{"formula": "diamond cubic Si", "sg": "Fd-3m", "case": "Ge on Si's site next to interstitial Si, charge +2", "xc": "r2SCAN", "remark": "such values missed their lab check; one k-point can split like atoms by about 0.3 eV; the frozen core may make Si's shifts 10 to 20% too large", "Si 2p XPS binding energy shift from the pristine host (initial-state approximation, one atom 1.4 Å away from the defect center) [eV]": 1.99, "initial-state Si 2p core-level shift (CLS) in binding energy vs. pristine bulk, mean over 2 atoms 2.0 Å from the defect centre [eV]": 1.16, "initial-state Si 2p core-level shift (CLS) in binding energy vs. pristine bulk, mean over 4 atoms 3.1 Å from the defect centre [eV]": 0.96, "initial-state Si 2p core-level shift (CLS) in binding energy vs. pristine bulk, mean over 2 atoms 3.4 Å from the defect centre [eV]": 0.62, "initial-state Si 2p core-level shift (CLS) in binding energy vs. pristine bulk, mean over 2 atoms 3.5 Å from the defect centre [eV]": 1.12, "Si 2p XPS binding energy shift from the pristine host (initial-state approximation, one atom 4.2 Å away from the defect center) [eV]": 0.95}